Simulation summary

Crystal, Space group, System, Functional, Remark, Result
"Al(C2H5)3* → Al(C2H5)2* + C2H5* on the (001) face of θ-CuAl2, Al-terminated, with 1.1 hfac nm⁻² preadsorbed", -, "1.83 nm² cell, hfac: hexafluoroacetylacetonate", rev-vdW-DF2, this method missed its lab check on clean surfaces' barriers; the surface itself rearranges; the clean surface's cell may differ in width, ΔETS relative to the clean surface (gas-phase reference for both) -0.11 eV
β-Ga2O3, C2/m, "C on O's site next to Fe on Ga's site, charge +3, spin 2, on the Ga site with 6 O at a mean 2.00 Å and the O site with 3 Ga at a mean 1.87 Å, about Cs symmetry, nucleus: Ga with 4 O at 1.79 to 1.92 Å, 2.8 Å from the atom with the most spin, mean of 2 alike", HSE, -, ⁶⁹Ga nuclear quadrupole coupling eQV_zz/h 35.7 MHz; ηQ 0.66; atomic spin population (Voronoi partitioning) 0.000 electrons; Np↑ − Np↓ in the atom's PAW sphere -0.002 electrons; d-projected spin magnetization within the atom's PAW sphere 0.001 electrons
the aqueous cleavage of the Si-O bond of Si(OH)2-O in the ring Si(OH)2O(SiH2O)4 (a cluster model of SiO2) by two HF, -, "3 further explicit waters, etchant at 1 mol/L, its parts already together, associative path", LC-ωPBE-D3(BJ)/SMD//B3LYP-D4, this method missed its lab check, "ΔG of the reactant complex vs. separated reactants (25 °C) 27.4 kJ mol⁻¹; free energy of activation from the separated reactants to the first transition state at 25 °C (Si–F bond formation with 2 hydrogen transfers) 53.4 kJ mol⁻¹; ΔG of the first intermediate (adduct) vs. separated reactants at 25 °C 39.3 kJ mol⁻¹; Gibbs free energy of the second transition state (H transfer) relative to the separated reactants at 25 °C 44.0 kJ mol⁻¹; Gibbs free energy change from the separated reactants to the second intermediate, an adduct, at 25 °C 39.6 kJ mol⁻¹; relative free energy of the product complex (PC) at 25 °C, with the sum of the isolated reactants set to zero 18.9 kJ mol⁻¹"
an extra Y atom in organosilicate glass (SiCOH) with CH2 as a quarter of its bridges, -, "charge +1, mean over cells", HSE06 on r2SCAN geometries, not checked against measurements; the glass is a bond-switching model; a lower path may be missing, overall barrier to travel 10 Å from the most stable position 3.32 eV
Mo(CH3O)2F4 + CH3OH → Mo(CH3O)3F3 + HF (gas-phase protonolysis), -, -, transition-state theory with Eckart tunneling on PW6B95-D3(BJ)//ωB97X-D3(BJ), the same calculation in ωB97M-V missed its lab check on rates, "log10 rate constant (cm3 molecule-1 s-1, 100 °C, high-P limit) -21.3; log10 rate constant (cm3 molecule-1 s-1, 200 °C, high-P limit) -20.0; log10 rate constant (cm3 molecule-1 s-1, 300 °C, high-P limit) -19.1; log10 rate constant (cm3 molecule-1 s-1, 400 °C, high-P limit) -18.4"
amorphous In-Ga oxide (In:Ga = 1:5), -, "O atom (bonded to 1 In and 2 Ga; 3.09 Å from the defect) at an O vacancy (charge +2; the missing O was bonded to 1 In and 2 Ga; nearest metals Ga at 2.2 Å, Ga at 2.4 Å, Ga at 2.8 Å, Ga at 2.8 Å and In at 2.9 Å)", r²SCAN, "not checked against measurements; a learned potential made the glass; without the cell's charged background, about 0.2 eV higher per unit of positive charge; with the core hole its sign may differ", initial-state chemical shift of the O 1s binding energy from its mean in the defect-free film -0.50 eV; change in the atom's initial-state O 1s binding energy on introducing the defect 0.21 eV
zinc blende gallium(III) arsenide, -, "Si-vacancy pair (Si_As–V_Ga), net spin 0 μB at charge -2 and 1 μB at charge -3", r2SCAN + one-dimensional multiphonon theory with HSE06 coupling, "the pair isn't bound at some charges; other routes probably dominate; such values missed their lab check badly, and real capture can be far faster", σn(T = 300 K) for direct multiphonon capture of an electron at a defect of charge -2 2.7e-20 cm²
amorphous InGaO_x (In/Ga = 1/2), -, "Ga atom (bonded to 4 O; to 5 O without the defect; 3.03 Å from the defect) at an O vacancy holding one H (charge +1; as H on metal; the missing O was bonded to 1 In and 3 Ga; nearest metals Ga at 1.9 Å, Ga at 1.9 Å, Ga at 2.4 Å, In at 2.7 Å and Ga at 3.2 Å)", r²SCAN, "not checked against measurements; a learned potential made the glass; without the cell's charged background, about 0.2 eV higher per unit of positive charge; with the core hole its sign may differ", initial-state chemical shift of the Ga 1s binding energy from its mean in the defect-free film 0.20 eV; change in the atom's initial-state Ga 1s binding energy on introducing the defect 0.13 eV
an intermediate of the gas-phase ligand exchange Rh(CH3)F5 + Al(CH3)3 → Rh(CH3)2F4 + Al(CH3)2F, -, "quartet, whose only reacting bonds are the old Al-C and the new Al-F, off the path", ωB97X-D3(BJ), -, rhodium–fluorine distance for the bond that the reaction cleaves 2.92 Å; Rh–F Mayer BO (bond cleaved in the reaction) 0.04; aluminum–carbon distance for the bond that the reaction cleaves 1.95 Å; Al–C Mayer BO (bond cleaved in the reaction) 1.13; Rh-C bond distance (bond that forms during the reaction) 5.06 Å; Rh-C Mayer bond order (bond formed by the reaction) 0.00
bare Cu(110), -, "ordered monolayer of the phosphonic acid C12H27O3P (R-PO(OH)2 → RPO3H* + ½ H2, R = dodecyl)", r2SCAN+rVV10 on rev-vdW-DF2 geometries, "not checked against measurements; a thicker slab binds a little more weakly; a small difference, which magnifies errors", differential reaction energy per molecule from 3.19 to 3.72 molecules/nm² (negative = favorable) -4.2 eV; differential reaction energy per molecule from 3.72 to 4.46 molecules/nm² (negative = favorable) -3.8 eV
the reaction Rh(acac)(CO)2* → Rh(acac)(CO)* + CO* on Rh(211) precovered with 5.6 Al per nm², -, "1.78 nm² cell, acac: acetylacetonate", harmonic transition-state theory on r2SCAN+rVV10//rev-vdW-DF2, "the same calculation in rev-vdW-DF2 missed its lab check on clean surfaces' barriers; it may split as it lands; the slab's lower magnetic state isn't used; may be too fast, as any rise to the separated fragments isn't counted", base-10 logarithm of the forward reaction rate constant in s⁻¹ at 200 °C 11.1; base-10 logarithm of the forward reaction rate constant in s⁻¹ at 300 °C 11.4; base-10 logarithm of the forward reaction rate constant in s⁻¹ at 400 °C 11.6
reaction Ni(tmeda)Cl* + Al(C2H5)3Cl* → Ni(tmeda)(C2H5)Cl* + Al(C2H5)2Cl* on Al-terminated NiAl(100), -, tmeda: tetramethylethylenediamine, harmonic transition-state theory on RPBE//rev-vdW-DF2, "close to its periodic image, so may depend on the cell's size; a much lower path may exist; only an estimate, as no saddle converged; further bonds break past the saddle", log10 of the forward rate constant in site⁻¹ s⁻¹ at 200 °C and unit coverages -23.6; log10 of the forward rate constant in site⁻¹ s⁻¹ at 300 °C and unit coverages -17.5; log10 of the forward rate constant in site⁻¹ s⁻¹ at 400 °C and unit coverages -13.3
normal-density amorphous SiO2 prepared by bond switching with a single Mo interstitial, -, mean over cells' lowest sites, DD-PBE0 on r2SCAN geometries, not checked against measurements; the glass is a bond-switching model, transition level ε(3+/2+) measured from the VBM 2.34 eV; transition level ε(2+/+) measured from the VBM 5.08 eV; transition level ε(+/0) measured from the VBM 6.77 eV
the reaction HCOOH* → HCO* + OH* on Mo(110) precovered with 7.1 CO per nm², -, 1.12 nm² cell, r2SCAN+rVV10//rev-vdW-DF2, "not checked against measurements; the layer rearranges into a higher form than its reference, and a lower one may exist", reaction energy at infinite separation of the adsorbed species -1.56 eV
bare C54-phase TiSi2(001), -, "F atom (bonded to C; F-C 1.35 Å; one of 2 alike) of intact adsorbed hexafluorobutadiene, coverage 0.64 per nm²", r2SCAN ΔSCF on r2SCAN+rVV10 geometries, "not checked against measurements; the thin slab distorts; the surface is metastable, as it has a lower form; at best metastable, as a reacted form is lower", "ΔEB(F 1s) + Φ(adsorbate-free surface), relative to the average over 2 F bonded to C in gaseous C4F6 -3.26 eV; initial-state part of the F 1s shift (relative to F bonded to C in gaseous C4F6, a mean over 2 such atoms, after adding the adsorbate-free surface's work function) -0.79 eV; final-state (screening) part of the F 1s shift (relative to F bonded to C in gaseous C4F6, a mean over 2 such atoms, after adding the adsorbate-free surface's work function) -2.47 eV"
YAl3N4, Cm, "substitutional Li on the Y site (Li_Y), an ordered alloy, with the pure elements as reservoirs", HSE, not converged with the cell's size; a hybrid suits this metal reservoir poorly; not checked against measurements, formation energy for EF in the middle of the band gap 3.19 eV; favored charge state for the Fermi level at the gap center 0.00 e; E_form at the VBM (q = 0) 3.19 eV